compound; symmetry; case; theory; result; measured
O12 Y4 Zr3; P-1; -; r2SCAN; "calculated density 5.41 g/cm^3; energy above the lowest-energy combination of other phases -13 meV per atom; cohesive energy per atom 7.40 eV/atom"; -
Bi2 Se5 Sr2; P-3m1; -; G0W0 from HSE06; "min. E_g^dir (G0W0, HSE06 start) 1.51 eV; E_g^dir − E_g (HSE06+G0W0) 0.00 eV"; -
half-Heusler ScPtSb; F-43m; -; r2SCAN+rVV10; bulk modulus B 128 GPa; -
Ti5Ge3; P63/mcm; double counting: fixed, bands: r2scan, kelvin: 600; r2SCAN+DMFT at 600 K with a fixed double counting, paramagnetic; "DMFT gap in the paramagnetic phase 0.0 eV; DFT+DMFT mass enhancement factor 1.22"; Ti5Ge3 (P63/mcm): band gap 0 eV (metallic, no gap)
nickeline (NiAs); -; (11-20) face, non-spin-polarized; r2SCAN; electron work function 4.96 eV; -
Ga1 In1 S2 Te1; Cmc21; -; HSE06+D3; total magnetic moment per atom 0.00 Bohr magnetons per atom; -
Ge1 Mn3 Ti2 (20-21); P63/mmc; -; r2SCAN; γ_surf 1.87 J/m2; -
Fe7Al3; R-3m; double counting: fixed, bands: pbesol, kelvin: 600; PBEsol+DMFT at 600 K with a fixed double counting; "smaller of the magnetic-ion shares of the valence and conduction band edge states in DMFT, taken as 0 when no gap exists or a wide band sets it 0.00 %; mean long-time local moment on iron in dynamical mean-field theory 1.32 Bohr magnetons"; -